Simulation summary

optB88-vdW//rev-vdW-DF2 predicts that SiCl2F2(ads) → SiCl2F(ads) + F(ads) on Si-terminated CoSi2(111) (remark: not checked against measurements) has a reaction energy (each species adsorbed separately) of -0.43 eV.

rev-vdW-DF2 gives the reaction cyclo[C(CHCH3)CHCHCHCH]* + O* → cyclo[C(CHCH2)CHCHCHCH]* + OH* on Ru(0001) (remark: not checked against measurements) a reaction energy (each species adsorbed separately) of 0.32 eV.